- PbCl2F (space group I4/mmm): MS2 (remark: doubtful: it includes the strain energy of another functional's geometry) enthalpy of mixing ΔH_mix from the Fm-3m end members PbF3 and PbCl3 -11.95 meV per atom